Within PET-OMat-S (machine-learned potential), VMnP2 (P-3m1) is found to have a lowest zone-center optical phonon frequency (negative if imaginary) of 224.5 cm^-1.
Within MACE-MPA-0 (machine-learned potential), AlCdCuO3 (P3m1) is found to have a lowest zone-center optical phonon frequency (negative if imaginary) of -95.10 cm^-1.
GaIn2Sb2As (Imm2) was studied in DFT (PBEsol), where its lowest zone-center optical phonon frequency (negative if imaginary) equals 36.05 cm^-1.
Within PBE+D3(BJ), Ga4TeSe2S (P3m1) (biaxial ε_∥ = -1.5%, (0001) plane) is found to have a lowest zone-center optical phonon frequency (negative if imaginary) of 20.96 cm^-1.
Ga2Na (I4/mmm) was studied in PW91, where its lowest zone-center optical phonon frequency (negative if imaginary) equals 62.44 cm^-1.
MgCdTe2 (P-4m2) (-1.6% uniaxial strain along [001]) was studied in DFT (PBE), where its lowest zone-center optical phonon frequency (negative if imaginary) equals 43.54 cm^-1.
Within DFT (PBE), lithium aluminate (P3m1) is found to have a lowest zone-center optical phonon frequency (negative if imaginary) of 172.2 cm^-1, an orientationally averaged electronic relative permittivity ε_r,∞ of 3.075 and a long-wavelength index of refraction (isotropic average) of 1.754. Experiment gives LiAlO2 (phase not stated) a refractive index of 1.606 (at 589 nm, along c).
Ni2PAs (P-6m2) (+3% biaxial strain in the (0001) plane) was studied in DFT-LDA, where its lowest zone-center optical phonon frequency (negative if imaginary) equals 84.26 cm^-1.
ZnCdSe2 (P3m1) (under 2 GPa) was studied in DFT (PBEsol), where its lowest zone-center optical phonon frequency (negative if imaginary) equals 36.24 cm^-1.
rock salt scandium nitride (Fm-3m) (-2.4% uniaxial deformation along [110]) was studied in PET-MAD-S 1.6 (machine-learned potential), where its lowest zone-center optical phonon frequency (negative if imaginary) equals 350.1 cm^-1.
BiCa4As (I4mm) (under 1.5 GPa) was studied in PET-OMAD-S (machine-learned potential), where its lowest zone-center optical phonon frequency (negative if imaginary) equals 71.34 cm^-1.
TiCr4CN4 (P3m1) was studied in SevenNet-l3i5 (machine-learned potential), where its lowest zone-center optical phonon frequency (negative if imaginary) equals 97.86 cm^-1.